Task: estimate the DFT (LDA) result for the (001) surface plane of molybdenum phosphide MoP₄ (C2/c, monoclinic) (11.0 Å film) (remark: doubtful: it includes the strain energy of another functional's geometry).
Answer: surface formation energy 1.31 J/m2